DFT results

Q: What does PBE give for the (11-20) surface of Ag2Cu2Al (space group R3m) (5.6 Å film) (remark: doubtful: it includes the strain energy of another functional's geometry)?
A: The γ<sub>surf</sub> is 0.98 J/m2.